Calculated properties

Task: estimate the r2SCAN result for Mg14CoNi (space group Amm2).
Answer: Co 3d contribution to N(EF) in states per eV per Co atom 0.45 and Ni 3d contribution to N(EF) in states per eV per Ni atom 0.36

Task: estimate the HSE06 result for CsHg₂Br (space group P2₁/m).
Answer: theoretical smallest direct gap 2.17 eV, bandgap calculated with spin–orbit coupling (SOC) 1.29 eV and theoretical min. direct gap (incl. SOC) 2.04 eV

Task: estimate the r2SCAN+rVV10 shifted to the HSE06 gap result for RbNbBr₃Cl₃ (space group R3m).
Answer: no(589 nm) 2.31 and index of refraction for c-polarized light (589 nm) 2.24

Task: estimate the r2SCAN result for TaPd₆Sn (space group P4/mmm).
Answer: imaginary part of the interband dielectric function at 0.5 eV 17, imaginary part of the interband dielectric function at 0.75 eV 21, imaginary part of the interband dielectric function at 1 eV 41, imaginary part of the interband dielectric function at 1.25 eV 52, imaginary part of the interband dielectric function at 1.5 eV 38 and imaginary part of the interband dielectric function at 2 eV 30

Task: estimate the HSE06 result for KTbMo2O8 (space group Pbcn) (remark: 4f levels left out).
Answer: theoretical smallest direct gap 5.02 eV

Q: What does r2SCAN give for ScZr₂Ru₃ (space group P-3m1)?
A: The worst-axis ρ0λ is 16.3 ×10⁻¹⁶ Ω m².

Task: estimate the r2SCAN+U result for MnNbO₄ (space group C2/m).
Answer: unsigned quadrupole coupling constant (QCC) of Nb 16.9 MHz and highest Nb NQR frequency 2.81 MHz

Q: What does r2SCAN give for Ca2RuPtSn4 (space group Amm2)?
A: The Ca 3d contribution to N(EF) in states per eV per Ca atom is 0.25, the Ru 4d contribution to N(EF) in states per eV per Ru atom is 0.72, the Pt 5d contribution to N(EF) in states per eV per Pt atom is 0.15, the Sn 5s contribution to N(EF) in states per eV per Sn atom is 0.041 and the Sn 5p contribution to N(EF) in states per eV per Sn atom is 0.28.